{"formula": "diffusion of the pair of substitutional O and a vacancy on N sites along the Σ5 (210)[001] symmetric tilt grain boundary in rock-salt TiN", "xc": "r²SCAN", "remark": "not checked against measurements", "segregation energy from the same defect in bulk TiN (negative if bound) [eV]": -0.31}